Relaxed structures from a DFT study of Cd on Al's site at the Al core of the 90° Shockley partial in AlSb (F-43m)

They can include metastable forms and reference structures, such as a clean host or a free molecule. Learned potentials proposed many of the starting structures, and made any amorphous part.

The defect in the dipole's cell (Al287CdSb288, charge +1), relaxed in r2SCAN:
576
Lattice="21.3824 -21.4636 0.0156 23.9224 21.4636 -0.0279 0 0 17.4789" pbc="T T T"
Sb 11.96 -11.182 0.019
Sb 19.565 -11.168 0.009
Sb 27.092 -11.143 0.003
Al 22.093 -10.279 0.006
Sb 22.125 -7.599 0.012
Sb 29.621 -7.607 0.005
Al 9.379 -6.705 0.021
Al 17.091 -6.69 0.002
Al 24.648 -6.698 0.008
Al 32.132 -6.746 0.028
Sb 32.191 -4.07 0.026
Sb 9.292 -4.028 0.025
Sb 17.216 -4.01 -0.002
Sb 24.776 -4.018 0.009
Al 4.187 -3.121 0.003
Al 19.786 -3.124 0.005
Al 27.303 -3.111 0
Sb 20.143 -0.46 -0.002
Sb 3.849 -0.445 0.026
Sb 23.026 3.126 0.004
Sb 38.595 3.09 0.009
Sb 15.658 3.28 0.026
Al 25.565 4.038 0.002
Al 18.151 4.097 0.024
Sb 33.329 6.647 0.035
Sb 25.689 6.713 0.004
Sb 18.215 6.75 0.021
Al 13.232 7.63 0
Al 20.716 7.625 0.01
Al 28.226 7.597 0.008
Al 35.874 7.573 -0.001
Sb 13.219 10.276 -0.003
Sb 20.734 10.291 0.011
Sb 28.266 10.278 0.002
Al 15.726 11.134 0.038
Al 23.237 11.192 -0.001
Al 30.8 11.166 0.014
Sb 23.195 13.868 -0.007
Sb 30.773 13.852 -0.005
Al 18.188 14.679 -0.006
Al 25.706 14.763 -0.013
Al 20.55 18.317 -0.023
Al 8.674 0.484 0.085
Al 33.305 3.945 0.09
Sb 15.695 13.791 0.08
Al 34.713 -3.275 0.216
Al 15.113 0.695 0.362
Sb 35.246 -0.665 0.734
Al 12.79 0.693 1.527
Sb 37.893 -0.661 1.926
Sb 13.342 -3.915 2.05
Al 13.267 -6.621 2.131
Sb 31.337 -0.499 2.133
Al 26.462 0.467 2.111
Al 42.809 0.479 2.131
Sb 11.958 3.193 2.109
Al 7.067 4.095 2.14
Al 9.472 7.659 2.14
Sb 23.954 21.007 2.129
Sb 18.5 -18.318 2.183
Al 21.016 -17.418 2.181
Sb 20.879 -14.746 2.186
Sb 28.368 -14.71 2.167
Al 15.759 -13.888 2.192
Al 23.393 -13.856 2.182
Sb 15.752 -11.185 2.188
Sb 23.346 -11.18 2.187
Sb 30.828 -11.158 2.177
Al 10.699 -10.251 2.212
Al 18.292 -10.277 2.195
Al 25.851 -10.269 2.191
Al 33.348 -10.345 2.193
Sb 33.337 -7.7 2.194
Sb 18.329 -7.586 2.204
Sb 25.877 -7.597 2.192
Sb 10.715 -7.541 2.202
Al 20.874 -6.701 2.198
Al 28.39 -6.715 2.186
Sb 5.5 -3.998 2.198
Sb 21.003 -4.018 2.206
Sb 28.488 -4.039 2.186
Al 38.258 -3.303 2.189
Al 30.999 -3.173 2.205
Al 8.027 -3.051 2.233
Al 15.981 -3.071 2.175
Al 23.548 -3.109 2.189
Sb 23.897 -0.442 2.171
Al 19.055 0.449 2.234
Al 5.115 0.46 2.222
Sb 4.617 3.116 2.169
Sb 19.31 3.122 2.206
Sb 26.835 3.129 2.175
Al 37.189 3.893 2.191
Al 21.817 4.033 2.199
Al 29.416 3.998 2.183
Al 14.403 4.175 2.178
Sb 37.139 6.611 2.175
Sb 21.934 6.706 2.195
Sb 29.506 6.686 2.186
Sb 14.463 6.812 2.203
Al 16.978 7.622 2.206
Al 24.447 7.617 2.191
Al 32.063 7.557 2.23
Sb 16.981 10.275 2.217
Sb 24.488 10.295 2.187
Sb 32.093 10.264 2.199
Al 19.478 11.168 2.195
Al 27.009 11.193 2.185
Sb 19.434 13.835 2.192
Sb 26.983 13.875 2.176
Al 21.926 14.746 2.178
Al 29.509 14.781 2.181
Sb 21.806 17.419 2.162
Al 24.295 18.333 2.153
Al 35.831 -6.851 2.306
Sb 16.564 -0.451 2.279
Sb 34.539 3.036 2.324
Sb 35.793 -4.201 2.43
Sb 7.72 -0.371 2.394
Al 33.787 0.458 2.659
Sb 12.809 -0.422 4.001
Al 38.908 0.459 4.225
Al 12.162 -3.018 4.279
Sb 3.771 -0.464 4.332
Sb 27.577 -0.451 4.339
Sb 41.494 -0.459 4.252
Al 1.248 0.463 4.328
Al 30.086 0.463 4.261
Sb 15.568 3.117 4.331
Sb 8.249 3.271 4.349
Al 41.116 4.033 4.334
Al 10.736 4.15 4.298
Sb 10.725 6.8 4.307
Sb 25.562 17.42 4.341
Al 20.548 18.337 4.338
Sb 22.26 -18.332 4.369
Al 24.758 -17.429 4.37
Sb 17.073 -14.752 4.372
Sb 24.632 -14.759 4.37
Al 19.603 -13.856 4.37
Al 27.126 -13.855 4.367
Sb 11.967 -11.2 4.385
Sb 19.566 -11.176 4.374
Sb 27.075 -11.19 4.371
Al 22.093 -10.285 4.373
Al 29.575 -10.312 4.365
Al 14.491 -10.24 4.368
Sb 29.57 -7.661 4.372
Sb 22.126 -7.606 4.377
Sb 14.512 -7.53 4.351
Al 32.091 -6.886 4.379
Al 17.073 -6.661 4.392
Al 24.645 -6.696 4.374
Al 9.454 -6.559 4.383
Sb 32.086 -4.252 4.367
Sb 39.484 -4.099 4.402
Sb 17.171 -3.971 4.41
Sb 24.768 -4.021 4.373
Sb 9.485 -3.824 4.381
Al 4.144 -3.134 4.367
Al 19.761 -3.106 4.393
Al 27.291 -3.123 4.367
Al 15.302 0.43 4.444
Al 22.708 0.459 4.401
Sb 23.048 3.125 4.379
Sb 30.664 3.093 4.395
Sb 38.571 3.117 4.356
Al 18.068 4.016 4.379
Al 25.585 4.035 4.366
Sb 33.325 6.635 4.441
Sb 18.177 6.688 4.386
Sb 25.707 6.716 4.368
Al 20.683 7.588 4.377
Al 28.243 7.613 4.367
Al 35.877 7.554 4.371
Al 13.22 7.66 4.38
Sb 13.211 10.305 4.381
Sb 20.716 10.259 4.374
Sb 28.294 10.303 4.364
Al 15.732 11.118 4.409
Al 23.219 11.172 4.371
Al 30.831 11.216 4.373
Sb 15.713 13.765 4.449
Sb 23.179 13.847 4.363
Sb 30.84 13.922 4.358
Al 18.187 14.697 4.386
Al 25.687 14.746 4.356
Sb 20.152 -0.445 4.473
Al 33.291 3.93 4.51
Al 34.507 -3.3 4.608
Al 8.844 0.682 4.649
Sb 34.004 -0.68 5.145
Al 11.185 0.671 5.784
Sb 31.345 -0.668 6.312
Al 42.765 0.462 6.446
Sb 11.923 3.177 6.445
Sb 30.83 -11.164 6.547
Sb 5.461 -4.039 6.542
Al 30.952 -3.298 6.54
Al 7.972 -3.076 6.531
Sb 7.362 -0.455 6.535
Sb 37.906 -0.507 6.466
Sb 4.603 3.127 6.542
Al 14.414 4.05 6.521
Sb 14.443 6.715 6.541
Al 9.476 7.645 6.501
Al 27.002 11.171 6.548
Sb 26.966 13.85 6.538
Al 21.92 14.744 6.544
Al 29.488 14.748 6.535
Sb 21.798 17.422 6.527
Al 24.288 18.334 6.522
Sb 23.934 21.01 6.472
Sb 18.469 -18.331 6.551
Al 20.991 -17.429 6.555
Sb 20.864 -14.754 6.56
Sb 28.363 -14.708 6.566
Al 23.38 -13.864 6.558
Al 15.804 -13.84 6.561
Sb 15.772 -11.15 6.552
Sb 23.333 -11.188 6.562
Al 10.699 -10.256 6.566
Al 18.311 -10.268 6.561
Al 25.839 -10.283 6.553
Al 33.34 -10.317 6.58
Sb 33.332 -7.669 6.588
Sb 18.346 -7.586 6.563
Sb 25.857 -7.615 6.56
Sb 10.712 -7.546 6.557
Al 28.371 -6.754 6.561
Al 35.84 -6.843 6.643
Al 20.887 -6.702 6.565
Al 13.256 -6.608 6.552
Sb 28.438 -4.09 6.56
Sb 21.016 -4.025 6.568
Sb 13.312 -3.898 6.552
Al 38.223 -3.189 6.564
Al 23.559 -3.115 6.564
Al 15.922 -3.039 6.615
Sb 23.915 -0.451 6.585
Al 4.879 0.449 6.557
Al 18.834 0.455 6.644
Al 26.443 0.482 6.551
Sb 19.278 3.11 6.567
Sb 26.817 3.142 6.562
Al 21.801 4.016 6.558
Al 29.38 4.03 6.555
Al 37.286 4.016 6.578
Al 7.066 4.097 6.557
Sb 21.924 6.694 6.559
Sb 29.494 6.709 6.56
Sb 37.199 6.699 6.554
Al 16.948 7.587 6.569
Al 24.442 7.599 6.553
Al 32.045 7.588 6.596
Sb 16.968 10.247 6.59
Sb 24.48 10.277 6.552
Sb 32.087 10.284 6.564
Al 19.47 11.137 6.559
Sb 19.439 13.802 6.555
Sb 35.807 -4.192 6.718
Sb 34.746 3.088 6.699
Sb 16.225 -0.369 6.802
Al 35.476 0.503 7.02
Sb 11.124 -0.434 8.285
Al 11.782 -3.033 8.625
Al 39.158 0.447 8.6
Al 30.351 0.458 8.617
Al 10.735 4.131 8.613
Sb 22.256 -18.337 8.74
Al 24.758 -17.434 8.746
Sb 24.639 -14.756 8.742
Sb 17.076 -14.745 8.749
Al 27.12 -13.803 8.733
Sb 27.09 -11.142 8.74
Al 14.496 -10.258 8.742
Al 22.092 -10.28 8.749
Al 29.603 -10.276 8.734
Sb 14.532 -7.559 8.723
Sb 29.621 -7.609 8.746
Al 9.371 -6.7 8.736
Al 24.648 -6.698 8.75
Sb 39.477 -4.126 8.723
Sb 9.278 -4.026 8.716
Al 4.156 -3.139 8.733
Al 27.304 -3.111 8.742
Sb 27.756 -0.451 8.669
Sb 41.664 -0.466 8.679
Al 8.62 0.431 8.665
Al 1.195 0.451 8.724
Al 22.665 0.461 8.748
Sb 8.306 3.121 8.7
Sb 30.698 3.114 8.713
Sb 15.642 3.262 8.741
Al 25.561 4.035 8.745
Al 41.119 4.04 8.726
Sb 25.686 6.709 8.745
Sb 10.713 6.778 8.68
Al 13.222 7.617 8.717
Al 20.707 7.616 8.745
Al 28.224 7.593 8.747
Al 35.876 7.572 8.739
Sb 13.216 10.265 8.729
Sb 20.726 10.281 8.748
Sb 28.263 10.273 8.74
Al 23.229 11.182 8.736
Al 30.797 11.162 8.75
Sb 30.767 13.845 8.728
Sb 23.182 13.856 8.73
Al 18.186 14.676 8.732
Al 25.691 14.748 8.723
Sb 25.568 17.423 8.708
Al 20.549 18.315 8.717
Al 19.606 -13.85 8.75
Sb 11.961 -11.182 8.758
Sb 19.565 -11.168 8.751
Sb 22.125 -7.599 8.755
Al 17.089 -6.689 8.753
Al 32.132 -6.746 8.765
Sb 32.192 -4.07 8.764
Sb 17.21 -4.009 8.757
Sb 24.776 -4.018 8.751
Al 19.779 -3.125 8.758
Sb 3.726 -0.475 8.757
Sb 20.126 -0.461 8.781
Sb 23.022 3.123 8.751
Sb 38.594 3.088 8.75
Al 33.307 3.945 8.829
Al 18.135 4.084 8.751
Sb 33.33 6.647 8.774
Sb 18.205 6.738 8.753
Al 15.722 11.128 8.772
Sb 15.693 13.786 8.817
Al 34.715 -3.275 8.955
Al 15.085 0.678 9.075
Sb 35.251 -0.665 9.474
Al 12.686 0.738 10.089
Sb 37.896 -0.662 10.669
Sb 13.288 -3.864 10.788
Sb 11.964 3.235 10.774
Sb 18.497 -18.322 10.928
Al 21.013 -17.422 10.93
Sb 20.88 -14.748 10.93
Sb 28.366 -14.709 10.896
Al 15.759 -13.889 10.934
Al 23.394 -13.857 10.928
Sb 15.752 -11.185 10.93
Sb 23.347 -11.182 10.929
Sb 30.833 -11.172 10.914
Al 18.292 -10.28 10.938
Al 25.853 -10.272 10.931
Al 33.35 -10.347 10.925
Al 10.696 -10.247 10.945
Sb 33.337 -7.702 10.93
Sb 18.33 -7.589 10.949
Sb 25.88 -7.6 10.931
Sb 10.704 -7.534 10.927
Al 20.875 -6.703 10.941
Al 28.392 -6.718 10.927
Al 13.246 -6.586 10.871
Sb 5.452 -4.051 10.927
Sb 28.491 -4.041 10.925
Al 38.26 -3.304 10.93
Al 31.002 -3.174 10.944
Al 7.974 -3.136 10.913
Al 15.941 -3.076 10.922
Al 23.549 -3.112 10.933
Sb 7.559 -0.506 10.86
Sb 31.341 -0.499 10.871
Sb 23.899 -0.445 10.92
Al 5.029 0.431 10.901
Al 26.463 0.467 10.855
Al 42.806 0.476 10.888
Sb 4.635 3.106 10.903
Sb 19.283 3.117 10.945
Sb 26.835 3.128 10.917
Al 37.189 3.894 10.932
Al 21.799 4.024 10.94
Al 29.416 3.997 10.923
Al 7.09 4.095 10.861
Al 14.41 4.193 10.885
Sb 37.138 6.612 10.916
Sb 21.921 6.697 10.933
Sb 29.505 6.685 10.925
Sb 14.464 6.826 10.927
Al 9.479 7.64 10.868
Al 16.979 7.625 10.937
Al 24.435 7.605 10.93
Sb 24.474 10.281 10.925
Sb 32.091 10.263 10.935
Al 19.478 11.167 10.933
Al 26.995 11.172 10.923
Sb 19.433 13.834 10.931
Sb 26.959 13.849 10.913
Al 21.924 14.743 10.918
Al 29.482 14.74 10.914
Sb 21.803 17.416 10.904
Al 24.292 18.328 10.896
Sb 23.947 21.002 10.902
Al 35.832 -6.853 11.043
Sb 21.005 -4.022 10.951
Al 18.978 0.45 11
Al 32.062 7.556 10.968
Sb 16.981 10.277 10.953
Sb 16.454 -0.444 11.06
Sb 34.539 3.036 11.064
Sb 35.794 -4.202 11.169
Al 33.79 0.458 11.398
Sb 12.48 -0.356 12.7
Al 12.067 -3.024 13.028
Sb 41.497 -0.458 13.008
Al 30.092 0.463 12.999
Al 38.91 0.458 12.971
Al 10.804 4.166 12.982
Sb 10.754 6.812 13.048
Sb 22.276 -18.338 13.11
Al 24.779 -17.442 13.106
Sb 17.074 -14.755 13.112
Sb 24.642 -14.77 13.11
Al 19.605 -13.86 13.112
Al 27.134 -13.858 13.103
Sb 11.961 -11.193 13.123
Sb 19.569 -11.18 13.115
Sb 27.079 -11.193 13.11
Al 22.095 -10.288 13.114
Al 29.582 -10.32 13.102
Al 14.486 -10.234 13.103
Sb 29.574 -7.668 13.111
Sb 22.13 -7.61 13.117
Sb 14.503 -7.52 13.081
Al 32.094 -6.888 13.117
Al 17.068 -6.661 13.131
Al 24.648 -6.701 13.114
Al 9.434 -6.586 13.114
Sb 32.088 -4.254 13.106
Sb 39.487 -4.096 13.143
Sb 17.159 -3.97 13.147
Sb 24.774 -4.026 13.111
Sb 9.424 -3.861 13.1
Al 4.152 -3.147 13.108
Al 19.752 -3.108 13.132
Al 27.295 -3.125 13.106
Sb 3.818 -0.47 13.099
Sb 27.585 -0.453 13.076
Al 1.283 0.459 13.088
Al 22.692 0.458 13.138
Cd 8.584 0.636 13.126
Sb 15.527 3.136 13.067
Sb 23.038 3.123 13.117
Sb 30.666 3.093 13.134
Sb 38.57 3.116 13.097
Sb 8.329 3.362 13.072
Al 18.051 4.013 13.12
Al 25.578 4.032 13.104
Al 41.115 4.031 13.077
Sb 18.167 6.687 13.124
Sb 25.701 6.711 13.108
Al 20.677 7.584 13.116
Al 28.238 7.605 13.106
Al 35.875 7.559 13.11
Al 13.242 7.684 13.111
Sb 13.219 10.324 13.118
Sb 20.712 10.256 13.113
Sb 28.286 10.293 13.103
Al 15.741 11.127 13.146
Al 23.216 11.169 13.111
Al 30.823 11.201 13.112
Sb 23.177 13.845 13.103
Sb 30.823 13.902 13.094
Al 18.192 14.701 13.126
Al 25.686 14.742 13.097
Sb 25.565 17.418 13.083
Al 20.552 18.338 13.082
Sb 20.126 -0.445 13.21
Al 15.123 0.468 13.185
Al 33.292 3.932 13.249
Sb 33.324 6.637 13.18
Sb 15.718 13.772 13.189
Al 34.508 -3.301 13.347
Sb 34.004 -0.681 13.884
Al 11.791 0.724 14.996
Sb 31.347 -0.669 15.052
Sb 37.9 -0.508 15.206
Al 42.787 0.465 15.194
Sb 11.949 3.32 15.232
Al 9.489 7.64 15.245
Sb 23.967 21.015 15.232
Sb 18.476 -18.331 15.291
Al 21 -17.433 15.292
Sb 20.87 -14.757 15.299
Sb 28.373 -14.699 15.308
Al 23.387 -13.869 15.295
Al 15.802 -13.841 15.296
Sb 15.771 -11.152 15.283
Sb 23.337 -11.192 15.3
Sb 30.837 -11.168 15.288
Al 10.695 -10.253 15.308
Al 18.311 -10.271 15.297
Al 25.842 -10.288 15.292
Al 33.345 -10.315 15.322
Sb 33.334 -7.667 15.329
Sb 18.347 -7.589 15.296
Sb 25.86 -7.619 15.3
Sb 10.701 -7.541 15.3
Al 28.372 -6.755 15.298
Al 20.888 -6.705 15.3
Al 13.247 -6.614 15.284
Sb 28.439 -4.091 15.299
Sb 5.467 -4.048 15.288
Sb 21.019 -4.029 15.298
Sb 13.296 -3.897 15.269
Al 30.953 -3.3 15.279
Al 38.222 -3.188 15.305
Al 7.994 -3.138 15.303
Al 23.562 -3.117 15.298
Al 15.908 -3.034 15.347
Sb 23.923 -0.454 15.309
Al 5.033 0.437 15.287
Al 26.449 0.482 15.283
Sb 4.65 3.112 15.271
Sb 19.264 3.114 15.307
Sb 26.817 3.142 15.298
Al 21.793 4.016 15.296
Al 29.381 4.03 15.294
Al 37.284 4.017 15.317
Al 7.102 4.109 15.285
Al 14.481 4.116 15.288
Sb 21.92 6.694 15.299
Sb 29.493 6.709 15.3
Sb 37.197 6.7 15.293
Sb 14.457 6.767 15.289
Al 16.969 7.608 15.314
Al 24.439 7.599 15.292
Al 32.044 7.587 15.337
Sb 16.977 10.264 15.331
Sb 24.479 10.277 15.292
Sb 32.084 10.283 15.305
Al 19.48 11.148 15.301
Al 27.001 11.169 15.289
Sb 19.446 13.81 15.296
Sb 26.966 13.849 15.28
Al 29.49 14.74 15.277
Al 21.928 14.751 15.286
Sb 21.81 17.429 15.269
Al 24.302 18.339 15.267
Al 35.841 -6.842 15.383
Sb 7.556 -0.505 15.412
Al 18.794 0.461 15.368
Sb 34.744 3.088 15.439
Sb 35.807 -4.192 15.459
Sb 16.153 -0.351 15.514
Al 35.472 0.503 15.76
Sb 11.171 -0.485 17.255
Al 39.155 0.449 17.336
Sb 14.536 -7.57 17.448
Al 11.822 -3.112 17.397
Sb 27.756 -0.451 17.405
Sb 41.66 -0.466 17.411
Al 30.351 0.458 17.355
Sb 10.721 6.797 17.439
Sb 22.272 -18.336 17.473
Al 24.776 -17.44 17.468
Sb 24.647 -14.761 17.477
Sb 17.076 -14.743 17.485
Al 19.606 -13.849 17.486
Al 27.126 -13.804 17.479
Al 14.498 -10.266 17.474
Al 29.604 -10.273 17.471
Sb 39.479 -4.124 17.463
Al 1.276 0.457 17.465
Al 22.677 0.463 17.465
Sb 30.698 3.113 17.452
Sb 8.319 3.153 17.457
Al 41.12 4.041 17.462
Al 10.75 4.155 17.459
Sb 25.593 17.44 17.452
